Calculated properties

Crystal	Symmetry	Case	Method	Result
Al4SeS3	P3m1	on the lattice of Ga4SeS3	PBE+D3(BJ)	min. optical phonon freq. at Γ (imag. as negative) 30.66 cm⁻¹; ⟨ε∞⟩ 6.215; isotropically averaged refractive index n(λ → ∞) 2.493; refractive index difference ne − no -0.286
ilmenite lithium niobate	-	at 12 GPa	PET-OMAD-S (machine-learned potential)	min. optical phonon freq. at Γ (imag. as negative) 171.5 cm⁻¹
Au₄InBi	R3	-3% uniaxial strain along [0001]	PBEsol	min. optical phonon freq. at Γ (imag. as negative) -26.10 cm⁻¹
InGa₃SeS₃	P3m1	-	PBE+D3(BJ)	min. optical phonon freq. at Γ (imag. as negative) 20.86 cm⁻¹
KNaGeF₆	F4̄3m	-	PBEsol	min. optical phonon freq. at Γ (imag. as negative) 31.39 cm⁻¹; ⟨ε∞⟩ 1.903; isotropically averaged refractive index n(λ → ∞) 1.380; refractive index difference ne − no 0.000
TiGe₂O₆	C222	on the lattice of TiSi2O6	SevenNet-0 (machine-learned potential)	min. optical phonon freq. at Γ (imag. as negative) -160.3 cm⁻¹
WSi₃O₈	Cmmm	-	PBE	min. optical phonon freq. at Γ (imag. as negative) 191.1 cm⁻¹
Cd₃HgSe₃Te	P3m1	-	PET-OMAD-S (machine-learned potential)	min. optical phonon freq. at Γ (imag. as negative) 20.15 cm⁻¹